Computed values

formula	theory	remark	formation energy [eV]
HfO2:Ta,Sc with a 3-fold V_O beside both dopants (Δμ(O) = −1.6 eV)	VASP (HSE06 single points, Freysoldt)	Fermi level 2 eV below the conduction edge	4.40